| Compound | Space group | Theory | Mean atomic volume [Å³/atom] |
|---|---|---|---|
| Li2SOH2 | Pmn21 | MACE-MPA-0 (machine-learned potential) | 11.9 |